Computed values

formula	system	functional	lattice parameter a [Å]	average bond length at the dopant site (4 nearest neighbors) [Å]	change in average atomic volume [%]
sulvanite-type NbCu₃S₄	point defect Cl_S, doped with 25% chlorine	DFT (PBEsol)	5.436	2.750	0.761